{"compound": "InBi2SrO6", "space_group": "R3, rhombohedral", "method": "r²SCAN", "mean net atomic charge of Sr from Bader analysis [e]": 1.62, "mean net atomic charge of Bi from Bader analysis [e]": 2.02, "mean net atomic charge of In from Bader analysis [e]": 1.93, "mean net atomic charge of O from Bader analysis [e]": -1.27}